DFT results

Within PBEsol+DMFT, Cr2CN in #40 is found to have a largest lasting moment of a d shell in the paramagnet of 0.224 μB, a largest instantaneous moment of a d shell of 1.882 μB and a mass enhancement of the quasiparticles of 1.352.
Lu2IrCo in #123 (under 10 GPa pressure) was studied in PBEsol+DMFT, where its largest lasting moment of a d shell in the paramagnet equals 0.396 μB, its largest instantaneous moment of a d shell equals 1.466 μB and its mass enhancement of the quasiparticles equals 1.659.
Fe2Si in P-3m1 (-0.8% uniaxial strain along [0001]) was studied in PBEsol+DMFT, where its largest lasting moment of a d shell in the paramagnet equals 2.296 μB and its largest instantaneous moment of a d shell equals 2.569 μB.
Within PBEsol+DMFT, Nb2WIrO8 in #44 is found to have a largest lasting moment of a d shell in the paramagnet of 0.151 μB, a largest instantaneous moment of a d shell of 1.419 μB and a mass enhancement of the quasiparticles of 1.045.
Co2Ag3Ru3 in Amm2 was studied in PBEsol+DMFT, where its largest lasting moment of a d shell in the paramagnet equals 0.602 μB, its largest instantaneous moment of a d shell equals 1.606 μB and its mass enhancement of the quasiparticles equals 1.651.
Within PBEsol+DMFT, Ta6VFe in Pmmm is found to have a largest lasting moment of a d shell in the paramagnet of 0.451 μB, a largest instantaneous moment of a d shell of 1.873 μB and a mass enhancement of the quasiparticles of 1.185.
V2MoTe6 in P-1 was studied in PBEsol+DMFT, where its largest lasting moment of a d shell in the paramagnet equals 1.088 μB, its largest instantaneous moment of a d shell equals 2.175 μB and its mass enhancement of the quasiparticles equals 1.817.
Within PBEsol+DMFT, Ru2Co11NiZn2 in #139 (ε_biax = +2% in the (001) plane) is found to have a largest lasting moment of a d shell in the paramagnet of 1.021 μB, a largest instantaneous moment of a d shell of 1.634 μB and a mass enhancement of the quasiparticles of 2.287.
Within PBEsol+DMFT, HfNi7 in P-6m2 is found to have a largest lasting moment of a d shell in the paramagnet of 0.280 μB, a largest instantaneous moment of a d shell of 1.048 μB and a mass enhancement of the quasiparticles of 1.785.
SrPdFeAs2 in #22 was studied in PBEsol+DMFT, where its largest lasting moment of a d shell in the paramagnet equals 1.969 μB and its largest instantaneous moment of a d shell equals 2.400 μB.
Within PBEsol+DMFT, L12 PtNi3 (+1.5% uniaxial strain parallel to [110]) is found to have a largest lasting moment of a d shell in the paramagnet of 0.318 μB, a largest instantaneous moment of a d shell of 1.054 μB and a mass enhancement of the quasiparticles of 1.956.
Within PBEsol+DMFT, Li2MnSiSe4 in I-42m (+0.75% biaxial strain in the (001) plane) is found to have a largest lasting moment of a d shell in the paramagnet of 4.833 μB and a largest instantaneous moment of a d shell of 4.851 μB.